h-BN-like GaN with 33.3% Y substitution on the cation sublattice, layers constrained to be planar (wz (0001) in-plane lattice, ε∥ = -1%, 1 SQS, Ga32Y16N48) was studied in r2SCAN+rVV10 (remark: not checked against measurements), where its energy relative to the wz film equals 368.4 meV per formula unit.
aqueous [SiF(OH)4]⁻ (trigonal bipyramidal, singlet) was studied in B3LYP-D4/C-PCM with 12 explicit outer waters, where its average silicon–fluorine bond length equals 1.823 Å, its average Si–OH bond length equals 1.693 Å, its number of H-bonds donated by the solute to the outer waters equals 4 and its number of HOH···solute hydrogen bonds from the outer waters equals 6.
An Ag(Si) center in 4H-SiC (at a hexagonal (h) Si lattice site, total spin moment 2 μB in the -1 charge state and 1 μB in the -2 charge state) was studied in DD-r2SCAN + one-dimensional multiphonon theory with HSE06 coupling (remark: the spin is unsure; from an extrapolated curve; other routes probably dominate; such values missed their lab check badly, and real capture can be far faster), where its σn(T = 300 K) for direct multiphonon capture of an electron at a defect of charge -1 equals 1.1e-22 cm².
Within DFT (PBEsol), (Hf, C)-codoped rock-salt AlN with 4.17% of the cations replaced by Hf and 4.17% of the anions by C (fully relaxed, single Al46Hf2C2N46 SQS) (remark: not checked against measurements) is found to have a lattice constant a of 4.085 Å.
The removal of one surface atom as H2O(g) on bare HfO2(001) (monoclinic, rearranged, 5.7 HCl adsorbed per nm²) (cell area 1.05 nm²) was studied in HSE06//r2SCAN+rVV10 (remark: not checked against measurements; a rebuilt layer, which a real surface needn't reach; an upper bound), where its minimum removal energy over the sites sampled, any ligands coming from the surface equals 1.31 eV.
Within r2SCAN+rVV10, Rh (single atom) / pristine free-standing graphene (at its landing site) (remark: this method missed its lab check) is found to have a normal distance to the central plane of the 2D layer of 1.80 Å.
Si(OH)3–OSi(OH)3 + H2O (aqueous Si–O cleavage assisted by H2SO4, SiO2 cluster model) (microsolvated by 3 additional H2O, c(preassociated etchant) = 1 mol/L, associative path) was studied in PBE0-D3(BJ)/SMD//B3LYP-D4 (remark: this method missed its lab check; the change with temperature is unreliable), where its log10 of the pseudo-first-order Eyring rate constant per bond in s⁻¹ at 80 °C and 1 mol/L preassociated etchant equals 0.3 and its log10 of the pseudo-first-order Eyring rate constant per bond in s⁻¹ at 160 °C and 1 mol/L preassociated etchant equals 0.7.
Within LAK on r2SCAN geometries, an O atom (bonded to 2 In and 1 Zn; 2.82 Å from the defect) at an O vacancy holding two H (charge 0; as two H on metals; the missing O was bonded to 3 In; nearest metals In at 2.0 Å, In at 2.4 Å, In at 2.5 Å, In at 2.6 Å and In at 3.1 Å) in amorphous 5:1:6 indium-gallium-zinc oxide (remark: such values missed their lab check; a learned potential made the glass; includes a lasting rearrangement of the glass) is found to have a ¹⁷O C_Q of 4.75 MHz.
The initial uptake of bis(ethylcyclopentadienyl)ruthenium after the inhibitor aniline (100 Pa; a full layer wherever it stays) on bare Ru(0001) versus 4H-SiC(0001), with one H on each top Si atom (10 Pa precursor partial pressure) was studied in transition-state theory on r2SCAN+rVV10 (no better than guessing on published processes) (remark: this method missed its lab check on sticking probabilities; first steps on ideal surfaces, not a film's selectivity; this approach missed its lab check on selectivity; uptake on H-terminated SiC is rough; uptake on Ru(0001) may be too high), where its log10 of the uptake rate on Ru(0001) over that on H-terminated SiC (150 °C) equals 38.4, its log10 of the uptake rate on Ru(0001) over that on H-terminated SiC (250 °C) equals 31.9 and its log10 of the uptake rate on Ru(0001) over that on H-terminated SiC (350 °C) equals 27.4.
The band of the twist of CH2 bonded to C and S (mixed with the rock of CH3 bonded to C; the higher in wavenumber of 2 such; one mode per cell) at the reacting site after the step EtSH → SEt* + H* (EtSH dissociates at a bond to H) on clean Cu(111) (simulation cell of 0.9 nm²) was studied in r2SCAN+rVV10 (remark: not checked against measurements; the product may have lower forms), where its surface-normal component of the infrared intensity per cell equals 0.0 km/mol.
Ru migration by the vacancy mechanism in Ti2N (P42/mnm) (on Ti's site, paired with a vacancy of Ti) was studied in RPBE on r2SCAN geometries (remark: not checked against measurements; activation energies built on it missed their lab check), where its barrier to long-range 3D migration equals 2.60 eV and its highest transition-state energy among the impurity hops, referenced to the ground-state impurity–vacancy complex equals 2.60 eV.
Within transition-state theory on ωB97M(2)//PBE0-D3(BJ), the gas-phase reaction AlMe2(OiPr) + H2O → AlMe2(OH) + iPrOH (remark: not checked against measurements; the saddle lies below the separated products; the reactants first form a complex; the barrier from the reactants' complex may be much higher) is found to have a log10 of the rate per molecule in s⁻¹ at a co-reactant partial pressure of 100 Pa and 300 °C of 6.4 and a log10 of the rate per molecule in s⁻¹ at a co-reactant partial pressure of 100 Pa and 400 °C of 5.8.